Measurements on SiSe2 (phase not stated) find a band gap of 2.4 eV. Within HSE06, SiSe2 (space group #122) is found to have a theoretical energy gap of 3.40 eV.

Within r²SCAN+rVV10, K3TlNbO3F3 (space group R3c) is found to have a volume per atom of 17.8 A^3/atom.

the molybdenum oxide MoO3 (space group #7) was studied in r²SCAN, where its shear modulus equals 30 GPa and its elastic modulus equals 81 GPa.

Within r²SCAN, NbZn2Al (space group P3m1) is found to have a volume per atom of 15.2 A^3/atom.

Within r²SCAN, the (11-1) face of calcium magnesium palladium oxide Ca24Mg7PdO32 (space group #12) is found to have a surface energy γ of 1.18 J/m^2.

Within the study of adsorption in HSE06+D4 (starting from r²SCAN's structures), the (010) surface of Y2Te3 (space group Fddd) is found to have a HSE06-D4 Ead of O of 0.38 eV, a HSE06-D4 Ead of S of -0.47 eV and an E_ads(O) − E_ads(S) (HSE06+D4) of 0.85 eV.

Within r²SCAN, Tb6ScMg22 (space group R3m) is found to have a shear modulus of 22 GPa and an elastic modulus of 56 GPa.

Ac2Th2O7 (space group Fd-3m) was studied in r²SCAN+rVV10, where its bulk elastic modulus equals 134 GPa.

Within r²SCAN, the yttrium germanide Y11Ge10 (space group #139) is found to have a shear modulus of 47 GPa and an elastic modulus of 118 GPa.

SrCu2O3 (space group Cmmm) was studied in r²SCAN+U, where its theoretical energy gap equals 1.68 eV.

tetragonal Bi4Ti3O12 was studied in HSE06, where its theoretical smallest direct band-gap energy Eg,dir equals 3.66 eV.

Within r²SCAN+rVV10, RbSbS3 (space group #57) is found to have a volume per atom of 30.5 A^3/atom.

the hafnium indium carbide Hf4In2C3 (space group #164) was studied in r²SCAN+rVV10, where its volumetric mass density equals 11.30 g cm⁻³, its decomposition energy (negative if stable) equals 43 meV atom⁻¹, its atomization energy per atom equals 6.98 eV/atom and its density of states at the Fermi energy equals 0.34 per eV per atom.

Si6C6H7 (space group #9) was studied in r²SCAN, where its volume per atom equals 10.7 A^3/atom.

the calcium copper zinc oxide Ca7Cu16ZnO32 (space group #81) was studied in r²SCAN+U, where its volumetric mass density equals 5.17 g cm⁻³ and its decomposition energy (negative if stable) equals 18 meV atom⁻¹.

Within r²SCAN+rVV10, the lithium bismuth titanium oxide LiBiTiO4 (space group #13) is found to have a volume per atom of 12.3 A^3/atom.

the C32H34BO4N (010) surface (space group #1) was studied in r²SCAN+D4, where its surface energy γ equals 0.10 J/m^2.

Within r²SCAN+rVV10, Cs3K(TeO3)2 (space group #147) is found to have a formation energy of -1.68 eV/atom.

Within HSE06, the magnesium aluminum phosphide Mg3Al2P4 (space group #111) is found to have a theoretical smallest direct band-gap energy Eg,dir of 1.62 eV.

The (101) face of copper palladium oxide CuPdO2 (space group #47) was studied in RPBE, where its E_ads of CO (RPBE) equals -0.42 eV, its E_ads of COOH (RPBE) equals -0.72 eV and its CO adsorption energy minus COOH adsorption energy using the RPBE functional equals 0.30 eV.

The (11-20) surface of La5Co12Al54 (space group P6/mmm) (no spin) was studied in r²SCAN, where its surface energy γ equals 1.35 J/m^2.

Within r²SCAN, Mg2Zn (space group Fddd) (slab: large) is found to have a H adsorption energy (r2SCAN) of -0.33 eV.

the zinc niobium sulfide ZnNb4S8 (space group #216) was studied in r²SCAN, where its bulk elastic modulus equals 87 GPa.

Within r²SCAN, a neutral O vacancy (V_O) in barium calcium molybdenum oxide Ba2CaMoO6 (space group #87) (remark: unsure) is found to have a net moment change per monovacancy (ΔM_vac) of 0.00 Bohr magnetons.